Computed values

a BaO (100)/GdScO3 (100) junction, coincidence cell 2 was studied in r²SCAN+rVV10 with HSE06 band edges (remark: 4f levels left out), where its valence offset (film less substrate) equals 1.19 eV and its conduction offset (film less substrate) equals -1.87 eV.